Simulation summary

MACE-MPA-0 (machine-learned potential) predicts that Sn3Ge3P2N6 (P-6) (remark: doubtful: the cell and its end members may not have kept one structure) has an excess enthalpy over a mechanical mixture of P-6 Sn3Ge3N8 and P-6 Sn3Ge3P8 of 105.6 meV atom⁻¹.

DFT-r2SCAN gives α-PbO2-type GeO2 (Pbcn) a calculated smallest direct gap of 2.718 eV. In experiments on GeO2 (rutile, P42/mnm), the band gap is 4.68 eV.